First-principles data

Calculations on platinum replacing vanadium in vanadium disilicide (P6₂22, No. 180) with PBEsol (remark: not checked against measurements) yield a formation energy relative to that of Pt's most stable site (extreme V-rich limit, where a native defect costs no energy) of 1.32 eV, a formation energy relative to that of Pt's most stable site (extreme Si-rich limit, where a native defect costs no energy) of 0.00 eV and a formation energy relative to that of Pt's most stable site (chemical potentials midway between their two extremes) of 0.00 eV. With ωB97M-V//ωB97X-D3(BJ), we obtain for the gas-phase dissociation AlMe(CF3)⁺ (rearranged) → Al(CF3)⁺ + CH3 (remark: not checked against measurements) a dissociation energy at 0 K of 4.62 eV. Calculations on a pair of neutral P and Kr atoms in vacuum (for the lowest-energy unrestricted determinant found) with scalar-relativistic r²SCAN yield an expectation value of S² (0.5 Å apart) of 3.75, an expectation value of S² (0.6 Å apart) of 3.76, an expectation value of S² (0.7 Å apart) of 3.76, an expectation value of S² (0.8 Å apart) of 3.76, an expectation value of S² (0.9 Å apart) of 3.76 and an expectation value of S² (1 Å apart) of 0.76. With one-shot HSE06 on r²SCAN+rVV10 orbitals and geometries, we obtain for a free-standing slab model of the anatase (I41/amd) TiO₂ (101) surface containing 4 cation layers ((2×1) cell, 5 H₂O(ads)/39 Å² on each side) (remark: not checked against measurements; some molecules are loosely bound and turn easily; sensitive to the arrangement of H; the k-mesh can miss a band edge) an ionisation energy (mean of both faces) of 7.64 eV. Calculations on a rutile (110) TiO₂/SiO₂ SL (2 and 2 cation planes in turn, stress-free, space group Pma2, the ideal rutile cell's axes a ≤ b) with PBEsol (remark: not checked against measurements) yield a lattice constant a of 4.425 Å, a lattice constant b of 4.425 Å, a lattice constant c of 2.806 Å, a volume per formula unit of 27.47 Å³ and a largest deviation of a cell angle from 90° of 0.3 degrees. Calculations on an interstitial boron atom in copper dialuminide (I4/mcm, No. 140) (most favorable position, B surrounded by 5 Al and 2 Cu atoms, supplied by B₂H₆ decomposition with H₂ evolution) with RPBE on rescaled r²SCAN geometries (remark: not checked against measurements) yield a solution energy (without zero-point energy) of 1.13 eV and a solution energy (with zero-point energy from r2SCAN) of 0.80 eV. Calculations on the removal of one surface atom as SiF4(g) on initially bare α-quartz SiO2(0001), closed by siloxane bridges, after replacing 4.9 O per nm² by 2 F each (1.44 nm² cell) with rev-vdW-DF2//r²SCAN+rVV10 (remark: not checked against measurements; a rebuilt layer, which a real surface needn't reach; an upper bound) yield a removal energy (at the easiest site found, with any ligands taken from the surface) of 5.58 eV. With PBE0-D3(BJ)//ωB97X-D3(BJ), we obtain for gaseous tBuCl (name: tert-butyl chloride) (remark: not checked against measurements) an adiabatic electron affinity (the anion is in loosely held pieces) of 0.37 eV and an anion vertical detachment energy (the anion is in loosely held pieces) of 3.07 eV.